Computed values

According to ωB97M-V//r2SCAN+rVV10, the reaction O-SnBr3* + H2O → O-SnBr2(OH)* + HBr (co-reactant's ligand exchange; following O-H* + SnBr4 → O-SnBr3* + HBr; the grafted Sn is bonded to three O of the surface) on amorphous InGaZnO4 with 6.9 OH per nm² (1.16 nm² cell) (remark: r2SCAN+rVV10 missed its lab check on barriers; a lower path may exist; one patch of a glass that a learned potential made; other bonds change too; the barrier may be largely the molecule's release from another site; the saddle may be that of another motion) has an activation energy with respect to the adsorbed reactant of 1.57 eV, a transition-state energy relative to the separated reactants of 0.48 eV, a reverse activation energy from an intermediate of 0.59 eV and an overall energy barrier including desorption (largest rise from any state to a later one) of 1.93 eV. According to PBEsol, the band of the Si-O stretch of OH bonded to Si (mixed with the motion of the slab's own bonds; the higher in wavenumber of 2 such; 2 modes per cell) at the reacting site after the step O-SiMe3* + SiCl4 → O-SiCl3* + SiMe3Cl (earlier: SiMe3(NMe2) binds at O-H and loses NMe2 as HNMe2) on hydroxylated α-cristobalite SiO$_2$(101) (single silanols, 4.9 OH/nm²) (lateral cell size 1.6 nm²) (remark: not checked against measurements; the product may have lower forms; rough, from few k-points) has an integrated IR absorption intensity per cell, summed over both in-plane polarisations of 240 km/mol. According to HSE06, the La–B complex (LaHf–BSi) in hafnium orthosilicate (HfSiO$_4$) (space group I4$_1$/amd) (most stable configuration of each charge state) (remark: not checked against measurements) has a relaxation volume at charge -1, Fermi level at the top of the valence band of 10.8 Å³ and a relaxation volume in charge state -1 with the Fermi level at the conduction band minimum of 6.9 Å³. According to r2SCAN with HSE06 band edges, Ir incorporated on the Ba sublattice (IrBa) in rhombohedral BTO (remark: such peaks were too low in GaN) has an emission peak energy for radiative electron capture in charge state +3 of 1.24 eV. At the r²SCAN level, Co incorporated on the Nb sublattice (CoNb) in niobium trialuminide (NbAl$_3$) (space group I4/mmm) shows a q$_{Bader}$(Co) of -1.01 e, a Co magnetic moment of 0.93 Bohr magnetons, a relaxation volume ΔV$_{rel}$ of -6.6 Å³ and a d$_{min}$(Co-Al) of 2.61 Å. At the r2SCAN+rVV10 level, a C atom (bonded to 3 H and C) of intact adsorbed HNEtMe on clean Si-Co-Si trilayer-terminated CoSi$_2$(111) (coverage 0.91 × 10¹⁴ cm⁻²) shows a carbon–hydrogen bond length of 1.09 Å, a C-C bond distance of 1.51 Å and a vertical distance above the highest heavy atom of the adsorbate-free surface of 3.7 Å. At the LC-ωPBE-D3(BJ)/SMD//B3LYP-D4 level, the reaction in which HF$_2$⁻, accompanied by NH$_4$⁺, splits the Si–N bond of the silicon nitride model fragment Si(NHSiH$_3$)(NH$_2$)$_2$-NHSiH$_3$ in an aqueous medium (explicit solvation by 3 extra waters, 1 molar etchant in preassociated form, associative channel) (remark: this method missed its lab check; probably overstates the barrier, as another protonated group would leave first; ωB97M-V's Si-N barriers are far below those from measured etch rates) shows an effective activation Gibbs energy at 25 °C (maximum rise above the lowest preceding minimum, reactants included) of 50.8 kJ/mol and a log10(k$_{Eyring}$/s⁻¹) per bond at 25 °C with 1 mol/L pre-associated etchant of 3.9. According to PBE0-D3(BJ)//ωB97X-D3(BJ), the gas-phase dissociation Zr(NHtBu)(OMe)3 → Zr(NHtBu)(OMe)2 + OCH3 (remark: not checked against measurements) has a BDE at 0 K of 4.65 eV. According to r²SCAN, La substituting for Ta in amorphous Ta$_{50}$N$_{32}$O$_{18}$ (avg. over sites) (remark: not checked against measurements; a learned potential made the glass; only 2 sites gave a value; sites were chosen for an easy hop of the host's atom) has a vacancy-mediated migration barrier into an adjacent Ta vacancy of 0.77 eV. At the r²SCAN level, the Si–B complex (SiN–BSi) in beta-silicon nitride (at the N site with 3 Si neighbors (average distance 1.73 Å), spin moment 0 μB in the 0 charge state and 1 μB in the -1 charge state) (remark: the same atoms are lower as another defect; one charge is never the lowest (negative U); such values missed their lab check) shows a luminescence band width at 0 K for capture of a hole by the defect with charge -1 of 0.45 eV. According to r2SCAN+rVV10, stannous oxide (SnO) (space group P4/nmm) (litharge structure, in tension along [001], other stresses relaxed) (remark: this method missed its lab check) has an ideal strength in tension (first peak of the true stress vs. strain curve) of 1.98 GPa and a theoretical strength as a fraction of the modulus of elasticity E of 0.070. At the PBEsol level, layered hexagonal (held flat) AlN with Zn on 8.33% of the cation sites and Zr on 8.33% of the cation sites (clamped to the wurtzite phase's (0001) plane at +3% biaxial strain, one quasi-random Al40Zn4Zr4N48 cell) (remark: not checked against measurements) shows an a-axis lattice parameter of 3.267 Å and a c-axis length of 4.378 Å. According to r²SCAN, a Zn atom (bonded to 5 O; 3.93 Å from the defect) at interstitial H (charge -1; as H on metal; nearest metals In at 1.9 Å, In at 2.1 Å, Ga at 2.8 Å, In at 3.0 Å and Ga at 3.0 Å) in amorphous indium gallium zinc oxide with an atomic ratio of In:Ga:Zn = 1:4:1 (remark: such values missed their lab check; a learned potential made the glass; usually not the lowest form at this charge) has a C_Q(⁶⁷Zn) of -16.0 MHz and an EFG asymmetry parameter η of 0.30. According to PBEsol on HSE06 geometries, the Ta–Al complex (TaHf–AlHf) in ordered Hf$_{0.5}$Zr$_{0.5}$O$_2$ (space group Pc) (polar orthorhombic phase, Hf and Zr in alternate (001) planes, charge -1, spin 1/2, about C1 symmetry, nucleus: Zr with 7 O at 2.08 to 2.29 Å, 3.39 Å from the atom with the most spin) has a Voronoi spin population of the atom of 0.024 electrons. According to optB88-vdW//rev-vdW-DF2, atomic I adsorbed on Si-terminated NbSi$_2$(10$\bar{1}$2) precovered with 15.6 Si per nm² (simulation cell of 1.53 nm² in the surface plane) (remark: the same calculation in rev-vdW-DF2 missed its lab check on clean surfaces; the surface itself rearranges; the layer rearranges into a lower form than its reference; an adsorbed state may be short-lived; the layer has a lower arrangement that the search missed; the layer is metastable) has an adsorption energy E$_{ads}$ (negative = bound) of -2.74 eV and a change in adsorbate binding energy from the clean surface (positive = weakened, negative = strengthened) of 0.03 eV. According to r²SCAN, Ir hopping between interstitial positions in tantalum metal (Ta) (space group P4$_2$/mnm) (remark: not checked against measurements) has a highest saddle-point energy along the Ir diffusion path relative to bulk Ir of 2.47 eV. At the LAK on r2SCAN geometries level, a Zn atom (bonded to 4 O; 3.98 Å from the defect) at an O vacancy (charge 0; the missing O was bonded to 3 Ga; nearest metals Ga at 1.3 Å, Ga at 1.8 Å, Ga at 2.9 Å, Zn at 3.4 Å and Ga at 3.5 Å) in Ga-Zn-O in the amorphous phase (Ga:Zn at. ratio 2:1) (remark: such values missed their lab check; a learned potential made the glass; includes a lasting rearrangement of the glass; the sign means little, as η is near 1) shows a C_Q(⁶⁷Zn) of 24.2 MHz. At the RPBE//rev-vdW-DF2 level, the reaction Ru(cymene)(tmm)* → Ru(cyclo[C(C(CH3)2)CHCHC(CH3)CHCH])(tmm)* + H* on Ru(0001) precovered with 7.5 O per nm² (1.59 nm² cell, cymene: p-cymene, tmm: trimethylenemethane) (remark: the barrier may be too high, as the path starts above the reactants' lowest state; any barrier to entering the layer is left out) shows a saddle-point energy with respect to the gaseous reactant of 2.83 eV. At the PBEsol on HSE06 geometries level, the Zr–F complex (ZrAl–FO) in alpha-aluminum oxide (space group R$\bar{3}$c) (charge +1, spin 1/2, about C1 symmetry, nucleus: Zr with 5 O at 1.99 to 2.16 Å and 1 F at 2.12 Å, part of the defect and with the most spin) (remark: hardly checked against measurements for such a metal; the orbital term is left out, and may be large; the isotropic part lacks core polarization) shows an axial hyperfine parameter b of ⁹¹Zr (defined by A∥ = a + 2b) of 25.5 MHz. At the G0W0@ωB97X-D3(BJ)//ωB97X-D3(BJ) level, gaseous V(NHMe)4 (name: tetrakis(methylamido)vanadium) (remark: not checked against measurements) shows an E$_B$ of occupied level 7 (numbered from the HOMO, degenerate levels grouped) of 11.7 eV, an E$_B$ of occupied level 8 (numbered from the HOMO, degenerate levels grouped) of 11.8 eV, an E$_B$ of occupied level 9 (numbered from the HOMO, degenerate levels grouped) of 13.6 eV, an E$_B$ of occupied level 10 (numbered from the HOMO, degenerate levels grouped) of 13.6 eV, an E$_B$ of occupied level 11 (numbered from the HOMO, degenerate levels grouped) of 14.1 eV and an E$_B$ of occupied level 12 (numbered from the HOMO, degenerate levels grouped) of 14.2 eV. According to PBEsol, the [1$\bar{1}$00]-oriented open step edge on the (0001) face of cobalt (Co) (space group P6$_3$/mmc) (single-layer height, without reconstruction) (remark: not checked against measurements; fitted to a few narrow terraces) has an A in the step energy per length β(w) = β$_0$ + A/w² (w = terrace width) of 55 meV Å. According to HSE06, the Ti–Ca complex (TiHf–CaHf) in baddeleyite-type hafnia (most stable configuration of each charge state) (remark: not checked against measurements) has a relaxation volume at charge -2, Fermi level at the top of the valence band of 5.3 Å³, a relaxation volume in charge state -2 with the Fermi level at the conduction band minimum of 5.2 Å³, a linear strain dependence of the formation energy under in-plane biaxial tension on (001), defect charge -2, Fermi level pinned at the valence band edge of -94 meV/% and a formation energy change per unit tensile strain under [100] uniaxial stress, q = -2, E$_F$ at the valence band maximum of -104 meV/%. At the transition-state theory on HSE06-D3(BJ)//r2SCAN+rVV10 with a ωB97M-V cluster correction level, the etch step (*Ge)SiHF2 + HF(g) + H2O(g) → *GeH + H2O(g) + SiHF3(g) (HF breaking the last Si-Ge back bond, with H2O as the proton's relay) on Ge(111) surface with each topmost Ge atom bonded to one H atom (periodic slab with a lateral area of 1.25 nm²) (remark: r2SCAN+rVV10 missed its lab check on barriers; a lower path may exist; other bonds change too) shows a log10 of the elementary-step rate constant in s⁻¹ from the adsorbed state at T = 25 °C of -7.0, a log10 of the elementary-step rate constant in s⁻¹ from the adsorbed state at T = 250 °C of 0.7 and a log10 of the elementary-step rate constant in s⁻¹ from the adsorbed state at T = 600 °C of 4.8. At the PBE0-D3(BJ)/SMD//B3LYP-D4 level, the aqueous reaction H10F2N4Si4 (SMILES F[Si]1(F)N[SiH2]N[SiH2]N[SiH2]N1) + H3PO4 → SiF2(OP(O)(OH)2)(NHSiH2NHSiH2NHSiH2NH2) (undissociated molecules at 1 mol/L in pure water, no explicit solvent) (remark: checked against only a few measurements) shows a ΔG$_{rxn}$ at 25 °C of -43.5 kJ/mol.